Calculated properties

| formula | space group | case | functional | remark | result |
|---|---|---|---|---|---|
| amorphous In-Ga-Zn oxide (In:Ga:Zn = 2:3:1) | - | Ga atom (bonded to 4 O at 1.83 to 1.91 Å) (the higher in coupling of 2 such), defect-free, quenched sample 5 | r²SCAN with semicore states | such values missed their lab check; a learned potential made the glass | quadrupole coupling C_Q of ⁷¹Ga -15.7 MHz |
| zircon-type HfO4Si | - | La_{Hf}-v_{O} complex, charge 0, spin 1/2, about Cs symmetry | HSE06 hybrid DFT | this charge is never the stable one | net spin on all the Hf atoms 0.05 electrons; net spin on all the La atoms 0.08 electrons; net spin on all the O atoms 0.31 electrons; net spin on all the Si atoms 0.56 electrons |
| hydroxylated anatase TiO2(001) surface (4.7 terminal OH/nm²) | - | surface Ti atom (bonded to 5 O, and to O of the adsorbate; 1.5 Å below the adsorbate-free surface's top heavy atom) beside adsorbed atomic O, coverage 0.78 per nm² | HSE06 ΔSCF on r²SCAN+rVV10 geometries | the real surface's full reconstruction is left out; a bond of the surface opens; less sure for a transition metal in a compound | core-level Ti 2p3/2 binding-energy shift (relative to the substrate's own line) -0.47 eV |
| (110) RuAl with 1.0 F nm⁻² on its terrace | - | etch step *RuF2 + *F → RuF3(g) (the Ru is an adatom, and takes F from the terrace), 1.00 nm² cell | r²SCAN+rVV10 | r2SCAN+rVV10's magnetism here may be an artefact | zero-point correction to the activation barrier -0.02 eV |
| α-Al2O3 | R-3c | Mn_{Al} defect, charge +1, spin 3/2, about C3 symmetry, nucleus: Mn with 6 O at 1.87 to 1.92 Å, part of the defect and with the most spin | HSE06 hybrid DFT | not checked against measurements | quadrupole coupling eQVzz/h of ⁵⁵Mn 2.03 MHz; field-gradient asymmetry η 0.00 |
| a free-standing (001) film of 2 cation layers cut from monoclinic (P21/c) Hf0.5Zr0.5O2 | - | Hf and Zr in alternate planes, with 2 H2O taken up on each face per 27 Å² cell | r²SCAN on r²SCAN+rVV10 geometries | not checked against measurements | energy relative to the bulk monoclinic (P21/c) phase and free H2O at 0 K -74.2 meV per cation |
| hexagonal MoTe2 | - | H_{i} defect | HSE06 hybrid DFT | - | transition level above valence band (+1/0) 0.75 eV; transition level below conduction band (+1/0) 0.46 eV |
| CSi | P63mc | He_i at a pure-edge threading dislocation with b = 1/3⟨11-20⟩, 4H polytype, Burgers vector 1/3⟨11-20⟩, line along [0001], glide plane (1-100), lowest core structure found, one defect per 10.1 Å of line | r2SCAN meta-GGA | this method missed its lab check in Si; may not be converged with the cell's size; a better reconstructed core would probably bind less | binding energy to the dislocation (positive if they attract, charge 0) 1.54 eV |
| aqueous cleavage of the Si-O bond of Si-OH at a bridgehead of the cage Si(OSiH2O)3SiH (a cluster model of SiO2) by OH⁻ | - | 3 further explicit waters, etchant at 1 mol/L, associative path | LC-ωPBE-D3(BJ)/SMD//B3LYP-D4 | this method missed its lab check | Gibbs energy barrier at 25 °C (largest rise from the reactants or any minimum reached first) 69.7 kJ/mol; log10 of the Eyring rate per bond in s⁻¹ (25 °C, 1 mol/L of etchant) 0.6 |
| Si self-diffusion along the Σ3 (112)[1-10] symmetric tilt grain boundary in diamond-cubic Si | - | charge 0 | r2SCAN meta-GGA | not checked against measurements; not relaxed in its magnetic state | activation energy in the easiest direction minus the bulk's -1.50 eV |
| the reaction Zr(CH2)(CH3)* → Zr(CH3)* + CH2* on Al-terminated D023-ZrAl3(110) | - | - | rev-vdW-DF2 | the saddle has no imaginary mode on a rigid slab | Zr-C distance in the transition state (breaking bond) 2.97 Å; net Bader charge on the adsorbate in the transition state -1.31 e; zero-point correction to the forward barrier 0.01 eV |
| monoclinic ZrO2 | P21/c | Mg on Zr's site next to Y on Zr's site, in its lowest form at each charge | DD-r²SCAN | the pair may not be bound; not checked against measurements | relaxation volume (charge -3, Fermi level at the valence band top) 10.6 Å³; relaxation volume (charge -3, Fermi level at the conduction band bottom) 9.7 Å³; slope of the formation energy with tensile biaxial strain in the (001) plane (charge -3, Fermi level at the valence band top) -212 meV/%; slope of the formation energy with tensile strain under uniaxial stress along [100] (charge -3, Fermi level at the valence band top) -171 meV/% |
| In-Ga-Zn oxide (amorphous, 1:4:1 metal atomic ratio) | - | O atom (bonded to 1 In and 3 Ga; 3.05 Å from the defect) at interstitial H (charge -1; as a hydroxyl; nearest metals Ga at 2.4 Å, Ga at 2.6 Å, Zn at 2.7 Å, Ga at 2.8 Å and In at 3.0 Å) | LAK on r²SCAN geometries | such values missed their lab check; a learned potential made the glass; it may ionize in a larger cell; metals trap two of the electrons, and in HSE06 such forms are almost never as stable as charge +1 | quadrupole coupling C_Q of ¹⁷O 2.75 MHz |
| otherwise H-passivated Si(110) surface | - | reaction CH3* + H* → CH4(g) (recombinative desorption) at two top atoms that face each other across a trough (Si-CH3 and Ge-H), 1.25 nm² cell | r²SCAN+rVV10 | not checked against measurements | reaction energy (to the separated products) 1.70 eV; reaction energy (to the adsorbed products, before desorption) 1.60 eV; desorption energy of the gaseous product 0.10 eV |
| vacancy-compensated Lu-doped Pca2₁ ZrO2, Lu on 6.25% of cation sites and vacancies on 1.56% of O sites | - | (001) film at -2% biaxial strain, one quasi-random Zr30Lu2O63 cell, uniform polarization reversal with the polar and spacer layers swapping roles | HSE06 on r²SCAN+rVV10 geometries | not checked against measurements | switching barrier 35.6 meV per formula unit |
| amorphous indium-gallium oxide (1:5 In:Ga) | - | Ga atom (bonded to 5 O at 1.82 to 2.03 Å), defect-free, quenched sample 5 | LAK on r²SCAN geometries | such values missed their lab check; a learned potential made the glass | quadrupole coupling C_Q of ⁷¹Ga -12.4 MHz |
| amorphous In-Ga-Zn oxide (In:Ga:Zn = 10:1:1) | - | O atom (bonded to 4 In; 3.37 Å from the defect) (the higher in coupling of 2 such) at an O vacancy (charge +2; the missing O was bonded to 2 In and 1 Zn; nearest metals In at 2.4 Å, Zn at 2.5 Å, In at 2.6 Å, In at 3.3 Å and In at 3.6 Å) | LAK on r²SCAN geometries | such values missed their lab check; a learned potential made the glass; the structure isn't a minimum in HSE06; includes a lasting rearrangement of the glass | quadrupole coupling C_Q of ¹⁷O 1.84 MHz |
| amorphous Si2N2O surface bearing 1.7 NH2, 3.4 OH and 3.4 NH nm⁻² | - | O atom (bonded to C, and to Si of the surface) of intact adsorbed hexafluoroacetylacetone (enol), coverage 0.85 per nm² | r²SCAN on r²SCAN+rVV10 geometries | one small patch, and a learned potential made the glass; the surface is metastable, as it has a lower form; at best metastable, as a reacted form is lower | Bader charge of O (ground state) -1.34 e; Bader charge of O (with the core hole, counting its charge) -0.78 e; adsorbate's gain of Bader electrons with the core hole (which overstates the charge transfer) 0.14 |
| vapor-phase ligand metathesis of RuCl4 with SiH2I2 giving RuCl3I and SiH2ClI | - | - | ωB97X-D3(BJ) | a ground state's spin is unsure | Ru-I distance (new bond in the first product) 2.47 Å; Ru-I Mayer bond order (new bond in the first product) 1.24; Hirshfeld charge on the Ru in the first product 0.44 e |
| amorphous HfO2 between TiN(001) electrodes | - | N atom (bonded to 4 Ti at 1.98 to 2.09 Å; 2.2 Å from the defect's centre; in the electrode's outer plane) at a Ti vacancy (in the electrode's outer plane) in a stack | LAK ΔSCF on r²SCAN geometries | atoms' shifts narrowly missed their lab check; one small model of the interface; the stack has a lower, rebuilt form | core-level N 1s binding energy (from the Fermi level, calibrated to one measured line) 395.90 eV; core-level N 1s binding-energy shift (relative to the mean line inside the electrode without the defect) -1.16 eV |
| (0001) surface of β-Si3N4 carrying 6.0 fluorine atoms and 6.0 NH groups per nm², following HF adsorption to a coverage of 5.3 nm⁻² | - | 1.50 nm² cell | HSE06//r²SCAN+rVV10 | a rebuilt layer, which a real surface needn't reach | shift of the vacuum level from the unmodified surface (against the potential deep in the slab) -0.55 eV |
| rock-salt MgO with 8 Be for Mg in 16 formula units | - | one quasi-random cell, stress-free, space group P1, pseudocubic axes a ≤ b ≤ c, single domain at 0 K and fixed strain | r²SCAN+rVV10 with PBEsol's Born charges and ε∞ | this method missed its lab check; the rock-salt cell is probably only metastable; the rock-salt cell is far from its ideal form; r2SCAN+rVV10 misses the rise in permittivity seen in real (Be,Mg)O films | lowest principal static permittivity 8.05; highest principal static permittivity 9.72 |
| thermal atomic layer deposition of Pt on Pt(111) from PtF6 and H2, with PtF6 dosed first | - | doses: 10 Pa for 2 s then 100 Pa for 10 s, with 5 s purges | a mean-field microkinetic model on r²SCAN+rVV10//rev-vdW-DF2 (worse than guessing on published processes) | this model missed its lab check | lowest temperature of the ALD window (scanned from 50 to 400 °C) 50 °C |
| reconstructed SiO2 (α-cristobalite) (101) with NH2, after adsorbing 3.7 HCl per nm² | - | 1.63 nm² cell | r²SCAN+rVV10 | the surface is metastable, as it has a lower form | mean Bader charge (added H bonded to 1 N) 0.50 e; mean H-N bond length (added H bonded to 1 N) 1.052 Å |